First-principles data

Br1 Gd2 H2 I3 (P3m1) was studied in r2SCAN+rVV10, where its average Bader volume of Gd equals 16.5 Å^3, its average Bader volume of H equals 8.1 Å^3, its average Bader volume of I equals 41.0 Å^3 and its average Bader volume of Br equals 34.8 Å^3.

Ga1 In8 La2 (P4/mmm) was studied in r²SCAN, where its average Bader volume of La equals 24.0 Å^3, its average Bader volume of In equals 28.1 Å^3 and its average Bader volume of Ga equals 20.3 Å^3.

Within r²SCAN, Cd1 O4 Rb2 Si1 (C222₁) is found to have an average Bader volume of Rb of 24.1 Å^3, an average Bader volume of Cd of 15.3 Å^3, an average Bader volume of Si of 2.9 Å^3 and an average Bader volume of O of 16.2 Å^3.

Bi1 Cl1 F3 Rb1 (C2/m) was studied in r²SCAN, where its average Bader volume of Rb equals 26.7 Å^3, its average Bader volume of Bi equals 19.8 Å^3, its average Bader volume of Cl equals 35.8 Å^3 and its average Bader volume of F equals 16.5 Å^3.

Within r²SCAN, Al3 V2 (P4/m) is found to have an average Bader volume of V of 14.0 Å^3 and an average Bader volume of Al of 14.4 Å^3.

Within r2SCAN+rVV10, As1 La4 P1 Te2 (P2/m) is found to have an average Bader volume of La of 23.7 Å^3, an average Bader volume of As of 35.4 Å^3, an average Bader volume of P of 33.6 Å^3 and an average Bader volume of Te of 42.2 Å^3.

Within r2SCAN+U+rVV10, Ag1 Cl6 Cr1 Sn1 (P312) is found to have an average Bader volume of Ag of 18.9 Å^3, an average Bader volume of Cr of 9.3 Å^3, an average Bader volume of Sn of 22.4 Å^3 and an average Bader volume of Cl of 28.2 Å^3.

C₁₃H₁₉N₃S₂ (P-1) was studied in r2SCAN+rVV10, where its average Bader volume of C equals 9.9 Å^3, its average Bader volume of H equals 6.5 Å^3, its average Bader volume of N equals 12.7 Å^3 and its average Bader volume of S equals 28.6 Å^3.

C₁₆H₁₉NO₃S (P2₁) was studied in r2SCAN+rVV10, where its average Bader volume of C equals 9.6 Å^3, its average Bader volume of H equals 6.5 Å^3, its average Bader volume of O equals 18.3 Å^3, its average Bader volume of N equals 10.7 Å^3 and its average Bader volume of S equals 5.4 Å^3.

Within r2SCAN+U, rutile NiF2 (P42/mnm) is found to have an average Bader volume of Ni of 8.8 Å^3 and an average Bader volume of F of 12.3 Å^3.

Within r²SCAN, Br1 Cd1 O4 Tc1 (C2/m) is found to have an average Bader volume of Cd of 15.9 Å^3, an average Bader volume of Tc of 11.5 Å^3, an average Bader volume of O of 17.9 Å^3 and an average Bader volume of Br of 38.7 Å^3.

Within r²SCAN, Ba2CdReO6 (Fm-3m) is found to have an average Bader volume of Ba of 22.6 Å^3, an average Bader volume of Cd of 13.0 Å^3, an average Bader volume of Re of 9.1 Å^3 and an average Bader volume of O of 13.0 Å^3.